{"formula": "Al5As3Se3", "sg": "Pm", "case": "neutral As interstitial, 33-atom cell", "xc": "DD-r²SCANH", "remark": "doubtful", "theoretical widest band gap in the vicinity of the Fermi level [eV]": 1.033}
{"formula": "magnesium zinc oxide MgZn6O7", "sg": "R3", "case": "neutral Zn vacancy (site 1 of 2), cell size N_atoms = 28", "xc": "vdW-DF2", "remark": "doubtful: the moment doesn't fit the electron count, so bands are partly filled on this k-mesh", "theoretical widest band gap in the vicinity of the Fermi level [eV]": 1.444, "theoretical E_LUMO − E_HOMO [eV]": 0.000}
{"formula": "zinc-blende BP", "sg": "F-43m", "case": "In substituting for B, 1 in 27", "expt.": "undoped BP (adamantine, F-43m): band gap = 2.0 eV (300 K)", "xc": "GFN1-xTB (tight binding)", "theoretical widest band gap in the vicinity of the Fermi level [eV]": 1.633, "theoretical E_LUMO − E_HOMO [eV]": 1.633}
{"formula": "Cd8S7Se", "sg": "Pmm2", "case": "neutral Cd vacancy (site 1 of 6), cell size N_atoms = 32", "xc": "hybrid DFT (HSE06)", "remark": "doubtful: the run may have ended in a false, metastable or unconverged electronic or spin state", "theoretical widest band gap in the vicinity of the Fermi level [eV]": 1.980, "theoretical E_LUMO − E_HOMO [eV]": 0.000}